Calculated properties

Compound & Case & Theory & Length of the new Si-H bond in the product [Å] \\
\hline
Si(111) covered by 1 ML H (one per top Si atom) & etch step (*Si)SiH(OH)2 → *SiH + Si(OH)2(g) (Si(OH)2 leaving), 1.15 nm² surface cell & r2SCAN+rVV10 & 1.50 \\